We ran DFT (r2SCAN) on SrNiSeO6 [P312] (at 2 GPa) and found that its change in volume is -1.638 %.
When ordered AlP0.5As0.5 [P3m1] (at 0.5 GPa) is calculated with DFT (r2SCAN), the change in volume is -0.592 %.